hcp Ru(10-10) with 4.3 O atoms per nm², deposited at random and annealed, mean of 2 samples, cut with its top layer 0.78 Å above the next, 92 Å² surface cell
functional: r2SCAN
mean Ru-O bond length between added atoms and the substrate: 2.00 Å

hcp Ru(0001) under a thin melt-quenched SiO2 layer deposited with about 4 extra O atoms per nm², 42 atoms/nm² layer, averaged over 2 samples, 101 Å² surface cell
functional: r2SCAN
remark: a learned potential made the layer
mean Ru-O bond length between added atoms and the substrate: 2.13 Å

(110) surface of CsCl-type RuSi after random deposition of 15.6 O atoms per nm² and annealing, mean value from 2 model surfaces, 96 Å² per periodic surface cell
functional: r2SCAN
mean Ru-O bond length between added atoms and the substrate: 2.15 Å
mean Si-O bond length between added atoms and the substrate: 1.69 Å